formula & case & theory & result \\
\hline
first intermediate in the aqueous cleavage of the Si-Si bond of SiH(NH2)2-SiH3 (a cluster model of silicon-rich nitride) by OH⁻ & 3 further explicit waters, etchant at 1 mol/L, associative path; at this point: adduct & B3LYP-D4/C-PCM & internuclear distance of the scissile Si–Si bond to the leaving group 2.376 Å; length of the new Si-O bond 1.822 Å; angle θ between the newly formed bond and the bond to the leaving group (LG) 95 deg \\
second transition state in the aqueous cleavage of the Si-Si bond of Si(OH)3-SiH3 (a cluster model of silicon) by HF2⁻ & 3 further explicit waters, etchant at 1 mol/L, associative path; at this point: Si-Si breaks and H transfer & B3LYP-D4/C-PCM & internuclear distance of the scissile Si–Si bond to the leaving group 3.398 Å; absolute value of the imaginary frequency 74 cm⁻¹ \\
second transition state in the aqueous cleavage of the Si-Si bond of SiF3-SiH3 (a cluster model of silicon) by OH⁻ & 3 further explicit waters, etchant at 1 mol/L, associative path; at this point: 2 H transfers & B3LYP-D4/C-PCM & internuclear distance of the scissile Si–Si bond to the leaving group 2.347 Å; absolute value of the imaginary frequency 260 cm⁻¹ \\
first transition state in the aqueous oxidation of the Si-Si bond of SiF-Si at a corner of a ten-atom cage cut from silicon and capped with H, as on a (111) face (a cluster model of silicon) by H2O2 & 3 further explicit waters, etchant at 1 mol/L, multistep oxidation; at this point: Si-O forms and H transfer & B3LYP-D4/C-PCM & internuclear distance of the scissile Si–Si bond to the leaving group 2.351 Å; absolute value of the imaginary frequency 516 cm⁻¹; Si···O distance for the bond being formed 2.011 Å; ∠(incoming group···central atom–leaving group) 91 deg \\
the second transition state in the aqueous cleavage of the Si-Si bond of Si(OH)3-SiH3 (a cluster model of silicon) by water & 1 further explicit water, in pure water, associative path; at this point: Si-Si breaks and H transfer & B3LYP-D4/C-PCM & internuclear distance of the scissile Si–Si bond to the leaving group 3.296 Å; absolute value of the imaginary frequency 132 cm⁻¹ \\
the gas-phase oxidative addition IrCp + Si2H6 → Ir(SiH3)2Cp & - & ωB97X-D3(BJ) & interatomic distance across the former Si–Si bond in the product 3.09 Å; Si–Si Mayer bond order in the product (cleaved bond) 0.13; Ir-Si distance (shorter new bond in the product) 2.34 Å; Ir-Si Mayer bond order (shorter new bond in the product) 0.96; Ir-Si distance (longer new bond in the product) 2.35 Å; Ir-Si Mayer bond order (longer new bond in the product) 0.95 \\
the second transition state in the aqueous oxidation of the Si-Si bond of Si(OH)-Si at a corner of a ten-atom cage cut from silicon and capped with H, as on a (111) face (a cluster model of silicon) by HO2⁻ & 3 further explicit waters, etchant at 1 mol/L, multistep oxidation; at this point: Si-O forms, Si-Si breaks, O-O breaks and H transfer & B3LYP-D4/C-PCM & internuclear distance of the scissile Si–Si bond to the leaving group 2.559 Å; absolute value of the imaginary frequency 308 cm⁻¹ \\
second transition state in the aqueous cleavage of the Si-Si bond of SiH2(SiH3)-SiH3 (a cluster model of silicon) by OH⁻ & 3 further explicit waters, etchant at 1 mol/L, associative path; at this point: Si-Si breaks & B3LYP-D4/C-PCM & internuclear distance of the scissile Si–Si bond to the leaving group 2.718 Å; absolute value of the imaginary frequency 112 cm⁻¹ \\
intermediate in the aqueous oxidation of the Si-Si bond of SiH(SiH3)2-SiH3 (a cluster model of silicon) by HO2⁻ & 3 further explicit waters, etchant at 1 mol/L, multistep oxidation; at this point: with the bond whole & B3LYP-D4/C-PCM & internuclear distance of the scissile Si–Si bond to the leaving group 2.369 Å \\
first transition state in the aqueous oxidation of the Si-Si bond of Si(OH)2F-SiH3 (a cluster model of silicon) by peracetic acid & 3 further explicit waters, etchant at 1 mol/L, multistep oxidation; at this point: Si-O forms and 2 H transfers & B3LYP-D4/C-PCM & internuclear distance of the scissile Si–Si bond to the leaving group 2.354 Å; absolute value of the imaginary frequency 482 cm⁻¹; Si···O distance for the bond being formed 1.987 Å; ∠(incoming group···central atom–leaving group) 90 deg \\
third transition state in the aqueous oxidation of the Si-Si bond of SiF-Si across the dimer of a nine-atom cage cut from Si(100) and capped with H (a cluster model of silicon) by HO2⁻ & 3 further explicit waters, etchant at 1 mol/L, multistep oxidation; at this point: Si-O forms, O-O breaks and 2 H transfers & B3LYP-D4/C-PCM & internuclear distance of the scissile Si–Si bond to the leaving group 4.083 Å; absolute value of the imaginary frequency 464 cm⁻¹ \\
third transition state in the aqueous cleavage of the Si-Si bond of Si(OH)2F-SiH3 (a cluster model of silicon) by OH⁻ & 3 further explicit waters, etchant at 1 mol/L, associative path; at this point: H transfer & B3LYP-D4/C-PCM & internuclear distance of the scissile Si–Si bond to the leaving group 4.100 Å; absolute value of the imaginary frequency 976 cm⁻¹ \\
intermediate in the aqueous oxidation of the Si-Si bond of SiH2(OH)-Si(OH)3 (a cluster model of silicon) by HO2⁻ & 3 further explicit waters, etchant at 1 mol/L, multistep oxidation; at this point: adduct & B3LYP-D4/C-PCM & internuclear distance of the scissile Si–Si bond to the leaving group 2.365 Å \\
the transition state in the aqueous cleavage of the Si-Si bond of Si(SiH3)2(OH)-SiH3 (a cluster model of silicon) by HF & no further explicit waters, etchant at 1 mol/L, direct path with no adduct; at this point: Si-F forms, Si-Si breaks and H transfer & B3LYP-D4/C-PCM & internuclear distance of the scissile Si–Si bond to the leaving group 2.659 Å; absolute value of the imaginary frequency 1059 cm⁻¹; Si···F distance for the bond being formed 2.449 Å; ∠(incoming group···central atom–leaving group) 72 deg \\
first transition state in the aqueous cleavage of the Si-Si bond of Si(SiH3)(SnH3)(OH)-SiH3 (a cluster model of SiGeSn) by water & 3 further explicit waters, in pure water, direct path with no adduct; at this point: Si-O forms, Si-Si breaks and H transfer & B3LYP-D4/C-PCM & internuclear distance of the scissile Si–Si bond to the leaving group 3.525 Å; absolute value of the imaginary frequency 46 cm⁻¹; Si···O distance for the bond being formed 1.688 Å; ∠(incoming group···central atom–leaving group) 172 deg \\
reactant-side complex (gas-phase oxidative addition, RhCl(PF3)2 + Si2H6 → Rh(SiH3)2Cl(PF3)2) & S = 0 & ωB97X-D3(BJ) & interatomic distance for the Si–Si bond that undergoes cleavage 2.33 Å; Mayer BO for the Si-Si bond that undergoes cleavage 0.89; Rh–Si bond length (shorter bond formed by the reaction) 2.53 Å; MBO of the shorter Rh–Si bond formed by the reaction 0.41; Rh–Si bond length (longer bond formed by the reaction) 3.07 Å; MBO of the longer Rh–Si bond formed by the reaction 0.13 \\
reaction SiF$_4$(g) + Si$_2$H$_6$(g) → SiH$_3$SiF$_3$(g) + SiH$_3$F(g) & - & ωB97X-D3(BJ) & Si-Si distance (new bond in the first product) 2.32 Å; Si-Si Mayer bond order (new bond in the first product) 0.94; partial charge on the reaction-site silicon of the first product (Hirshfeld) 0.49 e; r(Si–F) for the bond formed in the second product 1.61 Å; Mayer bond order (MBO) of the newly formed Si–F bond in the second product 1.06; Hirshfeld charge of the silicon atom in the second product 0.43 e \\
the first transition state in the aqueous cleavage of the Si-Si bond of SiH(GeH3)(SiH3)-SiH3 (a cluster model of SiGe) by F⁻ & 3 further explicit waters, etchant at 1 mol/L, associative path; at this point: Si-F forms & B3LYP-D4/C-PCM & internuclear distance of the scissile Si–Si bond to the leaving group 2.339 Å; absolute value of the imaginary frequency 83 cm⁻¹; Si···F distance for the bond being formed 2.094 Å; ∠(incoming group···central atom–leaving group) 87 deg \\
the fourth transition state in the aqueous cleavage of the Si-Si bond of SiH-Si at a corner of a ten-atom cage cut from silicon and capped with H, as on a (111) face (a cluster model of silicon) by F⁻ & 3 further explicit waters, etchant at 1 mol/L, associative path; at this point: H transfer & B3LYP-D4/C-PCM & internuclear distance of the scissile Si–Si bond to the leaving group 4.250 Å; absolute value of the imaginary frequency 1016 cm⁻¹ \\
third intermediate in the aqueous cleavage of the Si-Si bond of Si(OH)3-SiH2OH (a cluster model of silicon) by water & 3 further explicit waters, in pure water, associative path; at this point: with the bond broken and a new group on the center & B3LYP-D4/C-PCM & internuclear distance of the scissile Si–Si bond to the leaving group 3.967 Å \\
intermediate in the aqueous cleavage of the Si-Si bond of Si(SiH3)2(OH)-SiH3 (a cluster model of silicon) by water (helped by F⁻) & 3 further explicit waters, etchant at 1 mol/L, direct path with no adduct; at this point: with the bond broken and a new group on the center & B3LYP-D4/C-PCM & internuclear distance of the scissile Si–Si bond to the leaving group 4.180 Å \\
intermediate of the gas-phase oxidative addition Cu(hfac) + Si2H6 → Cu(SiH3)2(hfac) & singlet, with both the old and the new bonds; hfac: hexafluoroacetylacetonate & ωB97X-D3(BJ) & interatomic distance for the Si–Si bond that undergoes cleavage 2.34 Å; Mayer BO for the Si-Si bond that undergoes cleavage 0.85; Cu–Si bond length (shorter bond formed by the reaction) 2.43 Å; MBO of the shorter Cu–Si bond formed by the reaction 0.38; Cu–Si bond length (longer bond formed by the reaction) 2.44 Å; MBO of the longer Cu–Si bond formed by the reaction 0.38 \\
first intermediate in the aqueous cleavage of the Si-Si bond of Si(SiH3)(PH2)(OH)-SiH3 (a cluster model of silicon with phosphorus) by F⁻ & 3 further explicit waters, etchant at 1 mol/L, associative path; at this point: adduct & B3LYP-D4/C-PCM & internuclear distance of the scissile Si–Si bond to the leaving group 2.350 Å; length of the new Si-F bond 1.847 Å; angle θ between the newly formed bond and the bond to the leaving group (LG) 92 deg \\
second intermediate in the aqueous cleavage of the Si-Si bond of Si(OSiH3)3-SiH3 (a cluster model of silicon under its native oxide) by OH⁻ & 3 further explicit waters, etchant at 1 mol/L, associative path; at this point: with the bond broken and a new group on the center & B3LYP-D4/C-PCM & internuclear distance of the scissile Si–Si bond to the leaving group 3.962 Å \\